Computed values

SOGGA predicts that Ba3Sc2Cr2As2O5 in I4/mmm (remark: doubtful: it includes the strain energy of another functional's geometry) has a heat of formation of -2.3 eV per atom. DFT-HSE06 predicts that TaHf7N4 in P3m1 (-0.8% (0001) biaxial strain) has a density of states within about 0.4 eV of the Fermi energy of 0.425 states/eV per atom, a total energy per atom referenced to zero strain of 2.794 meV per atom and a mean in-plane stress σ∥ (positive = tensile) of -3.642 GPa. DFT-PBEsol gives Ti2ZrTaW4Si4 in Amm2 (cell parameters taken from Hf2ZrTaW4Si4) a bulk modulus B0 of 186 GPa. SCAN predicts that CdCoF5 in Immm (spins antiparallel between neighbouring (001) planes) has a highest spin magnetic moment among all atomic sites of 3.260 μB.